Simulation summary

DFT-r2SCAN gives the (221) surface of Nb6FeAl (space group Pm-3) a WF of 3.7 eV.
DFT-r2SCAN gives a (111) slab of Ni (space group Fm3̄m) a WF of 4.9 eV. Measurements on it find a work function of 5.22 eV (fcc, single crystal, (111) face, thermionic emission).